At the HSE06 on r²SCAN geometries level, a Ga atom (bonded to 4 O; 2.40 Å from the defect) at interstitial H (charge +1; as a hydroxyl; nearest metals Ga at 2.4 Å, Ga at 2.5 Å, In at 2.5 Å, Ga at 2.7 Å and Ga at 3.3 Å) in amorphous In-Ga oxide (In:Ga = 1:5) (remark: such values missed their lab check; a learned potential made the glass) shows a ⁷¹Ga NMR quadrupolar coupling parameter C_Q of 17.6 MHz.
At the HSE06 level, Ir on In's site in bixbyite In2O3 in Ia-3 (charge +2, spin 1, on the In site with 6 O at a mean 2.18 Å, about Ci symmetry, nucleus: Ir with 6 O at 1.90 to 2.02 Å, part of the defect and with the most spin) (remark: transition-metal guests' couplings missed their lab check; much of the isotropic part may be the PAW potential's error; the PAW potential made test molecules' isotropic parts too large; the orbital term is left out, and may be large; the isotropic part lacks core polarization; in a test radical the isotropic part was over 25% off the all-electron value) shows a ¹⁹³Ir isotropic hyperfine coupling constant A_iso of -71.9 MHz.
At the r²SCAN on HSE06 geometries level, Zn_Al-Hf_Al in corundum (aluminum oxide) (+1 charge state, S = 1/2, symmetry close to C1) (remark: HSE06, which gave the structure, may spread the hole too far) shows a total spin-up minus spin-down population of the Al atoms of -0.01 electrons, a total spin-up minus spin-down population of the Hf atoms of 0.00 electrons, a total spin-up minus spin-down population of the O atoms of 0.89 electrons and a total spin-up minus spin-down population of the Zn atoms of 0.12 electrons.
According to r2SCAN, the 12 non-hydroxyl O atoms (those within 4 Å of the defect) at interstitial H (charge +1; as a hydroxyl; nearest metals Zn at 2.4 Å, In at 2.6 Å, Zn at 2.7 Å, In at 2.7 Å and In at 2.8 Å) in a-In-Zn-O (cation ratio In:Zn = 5:1) (remark: not checked against measurements; a learned potential made the glass; without the cell's charged background, about 0.2 eV higher per unit of positive charge) has an average initial-state O 1s BE shift vs. the same atoms in the defect-free cell of 0.11 eV.
At the r2SCAN level, Rh migration by the vacancy mechanism in NbN in P-6m2 (on Nb's site, paired with a vacancy of Nb) shows a net atomic charge of Rh from Bader analysis, lowest-energy state of 0.35 e, a m_Rh, lowest-energy state of 0 μ_B, a ΔV_rel (ground state) of -3.1 Å³ and a shortest Rh-N distance in the lowest-energy state of 1.97 angstrom.
According to RPBE on rescaled rev-vdW-DF2 geometries, H-doped stepped Rh(211) (one dopant atom on the Rh site 2.2 Å below the surface) (including vacancy formation, with H sitting at the side of the vacancy) (remark: the same calculation in rev-vdW-DF2 missed its lab check on pure metals) has a H-for-Rh substitution energy vs. ½ H2(g) and bulk Rh of 0.93 eV and an impurity segregation energy, E(this site) − E(same site type 4.5 Å deep) of -0.81 eV.
According to ωB97M-V//ωB97X-D3(BJ), the gas-phase reaction between SiH2Cl2 and GeH2 yielding the insertion product GeH2ClSiH2Cl has a heat of reaction ΔH at 298 K of -136.5 kJ/mol, a ΔG_rxn (100 °C, 1 bar) of -80.9 kJ/mol, a ΔG_rxn (200 °C, 1 bar) of -65.4 kJ/mol, a ΔG_rxn (300 °C, 1 bar) of -49.9 kJ/mol and a ΔG_rxn (400 °C, 1 bar) of -34.5 kJ/mol.
According to harmonic transition-state theory on RPBE//rev-vdW-DF2, Ir(acac)(CO)2* → Ir(CH3C(O)CC(CH3)O)(CO)2* + H* on Ir(211) with 2.2 preadsorbed Si atoms per nm² (1.82 nm² cell, acac: acetylacetonate) (remark: may be too fast, as any rise to the separated fragments isn't counted) has a log10 of the forward rate coefficient in s⁻¹ at 200 °C of 12.6, a log10 of the forward rate coefficient in s⁻¹ at 300 °C of 13.1, a log10 of the forward rate coefficient in s⁻¹ at 400 °C of 13.1 and a log10 of the probability of reaction per surface impingement from the gas at 300 °C of 0.0.
At the ωB97M-V//ωB97X-D3(BJ) level, the gas-phase dissociation Co(acac)(CO)⁺ → Co(acac) + CO⁺ (acac: acetylacetonato) (remark: not checked against measurements) shows a dissociation energy D_0 of 8.88 eV.
According to DD-PBE0 on HSE06 geometries, Ca on Al's site next to Li on Al's site in wurtzite AlN in P63mc (charge -2, spin 1/2, about Cs symmetry, nucleus: Al with 4 N at 1.88 to 1.91 Å, 3.21 Å from the atom with the most spin) (remark: the isotropic part lacks core polarization) has a ²⁷Al isotropic hyperfine coupling constant of 1.07 MHz and a ²⁷Al anisotropic hyperfine constant b (A∥ = a + 2b) of 0.63 MHz.
According to ωB97M-V/SMD//B3LYP-D4, the third transition state in the aqueous cleavage of the Si-H bond of SiH(OH)2-H by OH⁻ (3 further explicit waters, etchant at 1 mol/L, associative path; at this point: H transfer) has an IAO partial charge of the central Si of 1.64 e and an IAO charge q(H) of the leaving atom of -0.42 e.
According to LAK on r²SCAN+rVV10 geometries, 2H-MoS2:Sb (P63/mmc, [Sb] = 3.7×10²⁰ cm⁻³, 1% of S sites) (bulk layered compound, periodic impurities in the neutral charge state, lattice vectors from r2SCAN+rVV10 before doping, SOC off) (remark: the same calculation in HSE06 missed its lab check) has a rigid-band optical mass of the undoped host at the same hole density of 0.780 m0 and a bare plasma frequency ωp of the pristine host under rigid-band p-type doping to the same carrier density of 0.808 eV.
According to HSE06 ΔSCF on r²SCAN geometries, a Ga atom (neighbours O at 1.81, 1.84, 1.86 and 1.90 Å; nearest metal In at 2.93 Å; 1.99 Å from the defect) at an O vacancy (charge +2; the missing O was bonded to 1 In and 2 Ga; nearest metals Ga at 1.7 Å, Ga at 2.0 Å, In at 2.5 Å, Ga at 3.0 Å and Ga at 3.0 Å) in amorphous In-Ga oxide (In:Ga = 1:2) (remark: not checked against measurements; a learned potential made the glass; without the cell's charged background, about 0.2 eV higher per unit of positive charge) has a Ga 2p core-level shift (CLS) from the mean Ga binding energy in the pristine film of 0.16 eV.
At the PBEsol level, the band of the symmetric C-H stretch of CH3 bonded to N (6 modes per cell) at the reacting site after the step Hf(NMe2)4 → Hf(NMe2)3* + NMe2* on Ru(0001), with a quarter layer of O in hcp hollows (2×2) (1.0 nm² cell) (remark: the product may have lower forms) shows a d_avg of the bonds involved in the stretching mode of 1.111 angstrom.
According to RPBE//r²SCAN+rVV10, the reaction 2 N(surface) + 3 H2O(g) → 3 O(surface) + 2 NH3(g) on rearranged form of bare β-Si3N4(0001), after replacing 2 N by 3 O at 1.3 places per nm² (1.50 nm² cell) (remark: not checked against measurements; a rebuilt layer, which a real surface needn't reach; its edge-sharing tetrahedra may be unusually reactive) has a mean reaction energy between zero coverage and this coverage of -5.08 eV and an average ΔE of reaction over the coverage range from 0.7 per nm² to the present coverage of -5.81 eV.
According to r²SCAN ΔSCF on HSE06 geometries, an added P atom (bonded to 1 O at 1.64 Å and 2 Si at 2.29 Å; 1.1 Å into the Si from the interface) at a Si dangling bond (backed by two Si and one O) with P in place of the Si (charge 0; 1.1 Å into the Si from the interface) in a stack of SiO2 on Si(001) (remark: atoms' shifts narrowly missed their lab check; one small model of the interface) has a P 2p3/2 peak position in binding energy (zero at the Si VBM, one-point experimental calibration) of 129.77 eV.